DFT results

compound & space group & case & method & remark & κ$_{lat}$ at room temperature with the defects modeled as pure mass disorder [W m-1 K-1] \\
\hline
3C-SiC & F-43m & As on Si's site, charge +1, no free-carrier scattering, 1e20 defects/cm³ & PBEsol (partly with r2SCAN force constants) + T-matrix and Boltzmann transport & the same calculation in r2SCAN missed its lab check on dopants that give free carriers; may not be converged in the phonon mesh & 245 \\